We ran PBEsol against the same mixture relaxed again on PbAl₄O₇ [#15] (compare: mixture) and found that its E(compound) − E(competing-phase mixture) in PBEsol is 59 meV atom⁻¹. We ran PBEsol against the same mixture relaxed again on TaW2Pd [P4/nmm] (compare: mixture) and found that its E(compound) − E(competing-phase mixture) in PBEsol is 38 meV atom⁻¹. We ran PBEsol against the same mixture relaxed again on Y6Ni23 [Fm-3m] (compare: mixture) and found that its E(compound) − E(competing-phase mixture) in PBEsol is 46 meV atom⁻¹. When Ba₉Ge₃N₁₀ [#176] (compare: mixture) is calculated with PBEsol against the same mixture relaxed again, the E(compound) − E(competing-phase mixture) in PBEsol is 80 meV atom⁻¹. We ran PBEsol against the same mixture relaxed again on TiW₄C₅ [#194] (compare: mixture) and found that its E(compound) − E(competing-phase mixture) in PBEsol is -5 meV atom⁻¹. We ran PBEsol against the same mixture relaxed again on K3Au [Cmcm] (compare: mixture) and found that its E(compound) − E(competing-phase mixture) in PBEsol is 13 meV atom⁻¹. When Ba₃Nb₈HO₁₃ [#65] (compare: mixture) is calculated with PBEsol against the same mixture relaxed again, the E(compound) − E(competing-phase mixture) in PBEsol is 25 meV atom⁻¹. We ran PBEsol against the same mixture relaxed again on LiYTe₅ [#63] (compare: mixture) and found that its E(compound) − E(competing-phase mixture) in PBEsol is 62 meV atom⁻¹.